According to RPBE//rev-vdW-DF2, the reaction Mo(Cp)* + O* → Mo(cyclo[CCHCHCHCH])* + OH* on Mo(110) (remark: the barrier may be far too high, as the path may not begin at the reactant's lowest pose) has an activation barrier from the separately adsorbed reactants of 1.48 eV.
According to rev-vdW-DF2, the reaction Ru(C6H6)* + O* → Ru* + cyclo[CH(O)CHCHCHCHCH]* on Ru(10-15) (remark: this method missed its lab check; the saddle is only one stage's, and another may be higher; DFT didn't follow the whole path) has an activation barrier from the separately adsorbed reactants of 2.28 eV.
At the optB88-vdW//rev-vdW-DF2 level, the reaction Ir(EtCp)* + H* → Ir* + EtCpH* on Ir(111) (EtCpH: 1-ethylcyclopentadiene) (remark: the same calculation in rev-vdW-DF2 missed its lab check; the path may rise further; only an estimate, as no saddle converged) shows an activation barrier from the separately adsorbed reactants of 1.87 eV.
At the r2SCAN+rVV10//rev-vdW-DF2 level, the reaction Co(tmeda)Cl2* + AlI3* → Co(tmeda)Cl* + AlClI3* on Al/Co-terminated CoAl(110) (tmeda: tetramethylethylenediamine) (remark: the same calculation in rev-vdW-DF2 missed its lab check; the energy of spin polarization is rev-vdW-DF2's; an adsorbate has partly split; may be too high, as its change with spin is borrowed; only an estimate, as no saddle converged; the slab's lower magnetic state isn't used; further bonds break past the saddle) shows an activation barrier from the separately adsorbed reactants of 0.23 eV.
At the rev-vdW-DF2 level, the surface reaction RhCl(CO)₂* + Si* ⟶ Rh(CO)₂* + SiCl* on the Rh(211) slab (remark: this method missed its lab check; the barrier may be too low, as DFT didn't follow the whole path; a much lower path may exist) shows an activation barrier from the separately adsorbed reactants of 1.55 eV.
At the rev-vdW-DF2 level, the reaction WCl5* + H* → WCl4* + HCl* on W(110) (remark: this method missed its lab check; the barrier may be far too high, as the path may not begin at the reactant's lowest pose; only an estimate, as no saddle converged) shows an activation barrier from the separately adsorbed reactants of 2.32 eV.